Computed values

When the (11-20) surface of CdMnTe2 (space group R3m) (4.6 Å film) is calculated with vdW-DF2 (remark: not the ground state), the largest spin moment on one atom is 4.677 μB.

When a sheet of NbMoS4 (space group Cm) (1 layer) is calculated with PBE+D3(BJ), the mean distance to the nearest neighbour is 2.427 Å, the height between the outermost atoms is 3.174 Å, the lattice constant a is 3.231 Å and the lattice constant b is 11.21 Å.

When ordered W0.25Mo0.75N (space group #187) is calculated with DFT-PBEsol, the bulk modulus is 391 GPa.

We ran rev-vdW-DF2 on YCl (space group R-3m) and found that its formation energy is -1.60 eV/atom.